First-principles data

Crystal & Space group & Case & Method & Remark & Theoretical smallest valence-to-conduction band gap at the same k-point [eV] \\
\hline
Ba2HfO4 & I4/mmm & - & HSE06@PBE & - & 5.176 \\
Ba-Au-Sn compound Ba$_2$Au$_2$Sn & Immm & (010) slab, 6.4 Å thick layer & HSE06 & - & 0.530 \\
AgCd2AlSe4 & I-42m & (100) surface, 12.0 Å film & HSE06 & - & 1.951 \\
BiInSb2Te6 & Pm & - & HSE06+D3(BJ) & - & 0.990 \\
Sr4CaO5 & I4/m & (001) surface, 10.1 Å film & HSE06 & - & 3.601 \\
sodium cadmium tin sulfide (Na$_2$CdSnS$_4$) & I$\bar{4}$ & (100) slab, 6.4 Å thick layer & sX-LDA & - & 2.705 \\
potassium gold bromide (KAuBr$_3$) & - & thin (100)-oriented layer, approximately 11 Å thick, indexed in the unit cell of the ordered structure & PBEsol & doubtful & 0.509 \\
SbSe & C2/m & two-dimensional (2D) nanosheet, 1 layer thick & HSE06+D3(BJ) & doubtful & 0.382 \\